Measurements on ScN (Fm-3m) find a Debye temperature of 721 K. cubic scandium(III) nitride was studied in r²SCAN, where its longitudinal wave velocity of the polycrystalline aggregate equals 10.09 km/s, its polycrystalline transverse sound velocity equals 6.260 km/s and its θ_D from the mean sound velocity equals 913.6 K.
cubic barium dichloride was studied in LDA, where its longitudinal wave velocity of the polycrystalline aggregate equals 3.927 km/s, its polycrystalline transverse sound velocity equals 1.890 km/s and its θ_D from the mean sound velocity equals 202.7 K.